First-principles data

crystal, space group, theory, E_f [eV per atom]
Ir3Cu, C2/m, r²SCAN, 0.06
MgTiAuIn intermetallic, P4mm, r²SCAN, -0.36
Ba2PdAl7 intermetallic, P-4m2, r²SCAN, -0.36
YPd5Ge2 (yttrium palladium germanide), Immm, r²SCAN, -0.67
C13H10ClNO2, P1, r²SCAN+rVV10, -0.16
CsAgAl2Br8 (cesium silver aluminum bromide), P-3, r²SCAN+rVV10, -1.32
Y6AgGe2 (yttrium silver germanide), P-62m, r²SCAN, -0.56
In2Ti6Si2O(PO4)12, R-3, r²SCAN, -2.68
NiRuRh2 intermetallic, Pmmm, r²SCAN, 0.04
La4Ti3O8S4, C2, r²SCAN, -3.17
CaIr4In2Sn4 intermetallic, I-42m, r²SCAN, -0.47
Rb3In(OH)6, R-3c, r²SCAN, -1.42